Calculated properties

K<sub>2</sub>Re<sub>3</sub>S<sub>6</sub> [C2/c]; r²SCAN+rVV10; formation energy from the elements -0.94 eV/atom